DFT results

1. Al4ZnAs4S [R3m]: HSE06 hybrid DFT calculated smallest direct gap 2.272 eV, hole mass (harmonic mean over directions) 0.327 m_e
2. CoTaSe5 [Cmcm]: rVV10 density of states within about 0.4 eV of the Fermi level 0.723 states/eV per atom